SnIn₂Ag₅ (I4/mmm)
functional: PET-OMat-S (machine-learned potential)
c11: 52.82 GPa
c12: 62.56 GPa
c13: 53.70 GPa
c33: 92.43 GPa
c44: 21.97 GPa

VYSe₄ (I4₁/a)
functional: PET-OMAD-S (machine-learned potential)
c11: 89.48 GPa
c12: 55.96 GPa
c13: 49.86 GPa
c33: 85.76 GPa
c44: 10.40 GPa

AlInSi2O6 (P312)
functional: HSE06+D3
remark: doubtful: the cell is unstable against strain in DFT
c11: 271.0 GPa
c12: 103.2 GPa
c13: -0.21 GPa
c33: 12.37 GPa
c44: -8.45 GPa

Rh₃Nb₂ (I4/mmm)
functional: PET-OMat-S (machine-learned potential)
c11: 230.7 GPa
c12: 265.5 GPa
c13: 139.1 GPa
c33: 303.0 GPa
c44: 56.47 GPa

MoBaO₄ (I4₁/a), at 16 GPa
functional: PBEsol
c11: 164.2 GPa
c12: 162.5 GPa
c13: 102.4 GPa
c33: 130.4 GPa
c44: 26.88 GPa

Co₅Y₂Sb₂ (P4/mmm)
functional: PET-OMat-S (machine-learned potential)
c11: 90.41 GPa
c12: 97.64 GPa
c13: 103.1 GPa
c33: 119.8 GPa
c44: 16.00 GPa

ordered Cd₀.₄Zn₀.₆S₀.₆Se₀.₄ (R-3m)
functional: MACE-MPA-0 (machine-learned potential)
c11: 69.37 GPa
c12: 93.69 GPa
c13: 49.56 GPa
c33: 122.5 GPa
c44: 29.50 GPa

LaC₂ (Fm-3m)
functional: MACE-MPA-0 (machine-learned potential)
c11: 34.30 GPa
c12: 63.34 GPa
c44: -177.2 GPa

TiC (P-6m2), on the lattice of WC
functional: PBEsol
remark: doubtful: the result may have an error that comes from the set-up or the analysis
c11: -499.4 GPa
c12: 1067 GPa

SnNiAuAg (P3m1)
functional: MACE-MPA-0 (machine-learned potential)
c11: 69.44 GPa
c12: 69.45 GPa
c13: 89.74 GPa
c33: 141.0 GPa
c44: 33.24 GPa

Sr₃In₃Ge₂NbO₁₄ (P321)
functional: MACE-MPA-0 (machine-learned potential)
c11: 90.66 GPa
c12: 85.71 GPa
c13: 54.14 GPa
c33: 161.5 GPa
c44: -1.10 GPa

AlLiS₂ (R-3m)
functional: PBEsol+U
remark: doubtful: the cell is unstable against strain in DFT
c11: 112.4 GPa
c12: 30.30 GPa
c13: 19.69 GPa
c33: 186.9 GPa
c44: -17.43 GPa

La₂CaO₄ (Fd-3m), on the lattice of CaLu2O4
functional: SevenNet-0 (machine-learned potential)
c11: 123.5 GPa
c12: 163.7 GPa
c44: -1.94 GPa

Al₃Mo₂ (I4/mmm), on the lattice of Fe2Al3
functional: PBEsol
c11: 281.7 GPa
c12: 458.1 GPa
c13: 342.9 GPa
c33: 366.2 GPa
c44: 241.6 GPa

TaLaBa₂O₆ (R-3)
functional: PBEsol
remark: doubtful: the cell is unstable against strain in DFT
c11: 167.5 GPa
c12: 156.5 GPa
c13: 92.58 GPa
c33: 176.6 GPa
c44: -17.22 GPa

FeRh₂Nb (P4/mmm)
functional: SevenNet-0 (machine-learned potential)
remark: doubtful: the cell is unstable against strain in DFT
c11: 185.1 GPa
c12: 203.6 GPa
c13: 159.8 GPa
c33: 329.7 GPa
c44: 56.71 GPa

CsBrF2 (R-3m)
functional: PBEsol
c11: 19.21 GPa
c12: 11.90 GPa
c13: 11.09 GPa
c33: 15.16 GPa
c44: -0.97 GPa

MnBaAs (P4/nmm)
functional: SevenNet-0 (machine-learned potential)
remark: doubtful: it relaxed to a cell whose proportions differ from the given one's by over 8%
c11: 52.89 GPa
c12: 10.78 GPa
c13: 0.09 GPa
c33: 0.17 GPa
c44: -0.09 GPa

AlAu₂BO₄ (I-4)
functional: SevenNet-l3i5 (machine-learned potential)
c11: 204.0 GPa
c12: 148.5 GPa
c13: 142.9 GPa
c33: 211.0 GPa
c44: 27.33 GPa

K2I3BrF2 (I4mm)
functional: PET-MAD-S 1.6 (machine-learned potential)
c11: 19.22 GPa
c12: 17.34 GPa
c13: 6.29 GPa
c33: 86.11 GPa
c44: -4.12 GPa

UNaSe₄ (R-3m)
functional: SevenNet-l3i5 (machine-learned potential)
remark: doubtful: it relaxed to a cell whose proportions differ from the given one's by over 8%
c11: 59.70 GPa
c12: 53.19 GPa
c13: 19.93 GPa
c33: 30.02 GPa
c44: 5.17 GPa

Hf₂C (P-3m1)
functional: PET-MAD-S 1.6 (machine-learned potential)
c11: 248.2 GPa
c12: 49.18 GPa
c13: 30.53 GPa
c33: 268.5 GPa
c44: -54.66 GPa

SiTe₂ (Pa-3)
functional: PET-OMat-S (machine-learned potential)
c11: 34.06 GPa
c12: 40.22 GPa
c44: 11.89 GPa

SrOsF6 (R-3), on the lattice of BaOsF6
functional: SevenNet-l3i5 (machine-learned potential)
remark: doubtful: the cells may differ in a second way, such as a distortion that only some of them made, so their differences needn't come from the stated change
c11: -4.72 GPa
c12: 72.54 GPa
c13: 32.31 GPa
c33: 64.21 GPa
c44: -20.69 GPa